{"compound": "Si-terminated MoSi2(10-11) slab (hexagonal bulk structure) with MoOBr2 adsorbed", "method": "r²SCAN+rVV10//rev-vdW-DF2", "remark": "the same calculation in rev-vdW-DF2 missed its lab check on binding energies", "harmonic Gibbs free energy of adsorption at 10 Pa and 200 °C [eV]": -2.95, "harmonic Gibbs free energy of adsorption at 10 Pa and 300 °C [eV]": -2.64, "harmonic Gibbs free energy of adsorption at 10 Pa and 400 °C [eV]": -2.34}
{"compound": "Al(CH3)3 adsorbed on W(110)", "method": "rev-vdW-DF2", "remark": "this method missed its lab check on binding energies; some starts fell apart, so it may be short-lived", "harmonic Gibbs free energy of adsorption at 10 Pa and 200 °C [eV]": -0.44, "harmonic Gibbs free energy of adsorption at 10 Pa and 300 °C [eV]": -0.13, "harmonic Gibbs free energy of adsorption at 10 Pa and 400 °C [eV]": 0.17}